Computed values

CuIrNi2Al4 in Pmm2
functional: AM05
atomic volume: 12 Å3/atom